DFT results

Calculations on H interstitial in a monoclinic ZrO2(010) stack sandwiched between TiN(001) electrodes, with 5.5 more O atoms per nm² (9.2×10¹³ defects/cm² in monoclinic ZrO2, 10.9 Å from the electrode's outermost atomic layer at interface 1) with LAK (remark: one site in one model; only one void was searched; not checked against measurements) yield a ΔEf at the gate-electrode Fermi level, H2 molecules as reference of 0.97 eV.